Formula; Symmetry; Theory; Result
orthorhombic MgHfTi; Cmcm; DFT-r2SCAN; "per-atom electron population of the occupied Hf(5d) states 3.3; occupied Hf 5d band center relative to the Fermi level -1.77 eV; per-atom electron population of the occupied Ti(3d) states 3.0; occupied Ti 3d band center relative to the Fermi level -1.48 eV"
orthorhombic ordered Mg₁.₅Zn₀.₅Ga; Cmmm; DFT-r2SCAN; ρλ product along the least favorable axis 8.81 ×10⁻¹⁶ Ω m²
rhombohedral Y₈Ge₃PS₄; R3̄m; DFT-r2SCAN; "distance between the nearest yttrium and germanium atoms 2.83 Å; distance between the nearest yttrium and phosphorus atoms 2.83 Å; distance between the nearest yttrium and sulfur atoms 2.87 Å"
hexagonal Y₂Co₃Ru; P6₃/mmc; DFT-r2SCAN; "average Bader charge of Y 1.49 e; average Bader charge of Co -0.58 e; average Bader charge of Ru -1.25 e"
trigonal RbTlCeCl₆; P3̄1c; r2SCAN+rVV10; "average Bader charge of Rb 0.88 e; average Bader charge of Tl 0.80 e; average Bader charge of Ce 2.21 e; average Bader charge of Cl -0.65 e"
monoclinic Cs₃La₂ErTe₆; C2/m; r2SCAN+rVV10 shifted to the HSE06 gap; "n(589 nm, E ⊥ ab) 2.56; real part of the refractive index for E ∥ b at 589 nm 2.76; a-axis refractive index at 589 nm 2.77"
tetragonal Ca₄CuZn; P4/mmm; DFT-r2SCAN; "wavelength of the dip in R(λ) 440 nm; reflectivity at the dip 41 %"
trigonal ScInVCl₆; P3̄1c; r2SCAN+U+rVV10; "Vzz(Cl) -6.35 ×10²¹ V/m²; EFG asymmetry (Cl) 0.04; Cl quadrupolar coupling constant CQ (absolute value) 12.5 MHz; highest Cl NQR frequency 6.27 MHz"
orthorhombic La₄Pd₃Si; Pmm2; DFT-r2SCAN; "real part of the dielectric function at 633 nm -2.2; imaginary part of the dielectric constant at a wavelength of 633 nm 16"
orthorhombic CsZnUTe₃; Cmcm; r2SCAN+rVV10 shifted to the HSE06 gap; "a-axis refractive index at 589 nm 2.12; real part of the refractive index for E ∥ b at 589 nm 2.58; RI at 589 nm (along c) 3.21"
monoclinic MnPd₂Te₆; C2/m; r2SCAN+rVV10; magnetic moment 0.38 μB/atom
Na2LuF6; P1; DFT-r2SCAN; "shortest F–F distance 2.04 Å; distance between the nearest lutetium and fluorine atoms 2.17 Å; distance between the nearest sodium and fluorine atoms 2.26 Å"
Cs2KV3F12; P-1; r2SCAN+U; "electron density-of-states effective mass 19 m_e; effective density of states for electrons at room temperature 2.1e+21 cm⁻³; ΔE to next CB (same spin) 0.00 eV; energy separation to the opposite-spin conduction band minimum 1.24 eV; hole DOS mass mdh 17 m_e; effective density of states in the valence band at room temperature 1.8e+21 cm⁻³"
orthorhombic La₅Au₂Ge₂; Cmce; DFT-r2SCAN; "Vzz(Ge) 9.24 ×10²¹ V/m²; EFG asymmetry (Ge) 0.34; Ge quadrupolar coupling constant CQ (absolute value) 43.8 MHz; highest Ge NQR frequency 7.23 MHz"
orthorhombic MoSnSb; Fddd; DFT-r2SCAN; "imaginary part of the interband dielectric function at 0.5 eV 55; imaginary part of the interband dielectric function at 0.75 eV 35; imaginary part of the interband dielectric function at 1 eV 24; imaginary part of the interband dielectric function at 1.25 eV 21; imaginary part of the interband dielectric function at 1.5 eV 16; imaginary part of the interband dielectric function at 2 eV 18"
trigonal CsSc₃(SeO₃)₂F₆; P3̄m1; DFT-r2SCAN; volume 16.6 Å³ per atom
orthorhombic NbVMo₁₄; Cmmm; DFT-r2SCAN; "Vzz(Nb) 0.45 ×10²¹ V/m²; EFG asymmetry (Nb) 0.01; Nb quadrupolar coupling constant CQ (absolute value) 3.45 MHz; highest Nb NQR frequency 0.574 MHz; Vzz(V) -0.66 ×10²¹ V/m²; EFG asymmetry (V) 0.31"
rhombohedral Na₂LiNpI₆; R3; r2SCAN+rVV10; "effective density of states in the valence band at room temperature 1.2e+20 cm⁻³; separation of the two highest valence bands in the VBM spin channel 0.10 eV; depth of the opposite-spin valence-band top below the VBM 1.21 eV"
orthorhombic USeS; Pnma; DFT-HSE06; calculated Eg 0.54 eV
triclinic C₁₆H₂₈Co₂N₂O₂₂P₄; P1̄; r2SCAN+rVV10; "second-order elastic constant C11 54.7 GPa; second-order elastic constant C12 25.8 GPa; second-order elastic constant C13 25.8 GPa; second-order elastic constant C22 49.5 GPa; second-order elastic constant C23 17.3 GPa; second-order elastic constant C33 45.5 GPa"
monoclinic KNb(PO₄)₂; C2/c; DFT-r2SCAN; effective mass of electrons 2.40 m_e
tetragonal Cs₂PuI₂Br₄; I4/mmm; r2SCAN+rVV10; "formation energy relative to the convex hull 24 meV/atom; cohesive energy Ec 3.30 eV atom⁻¹; volumetric mass density 5.05 g/cc; E_form (SOC) -1.743 eV atom⁻¹"
rhombohedral Ru₂Rh₄Pd; R3̄m; DFT-r2SCAN; density of states at the Fermi level 1.00 per eV per atom
CoGe2F6; C2/c; r2SCAN+U; paramagnetic Curie–Weiss temperature 5.7 K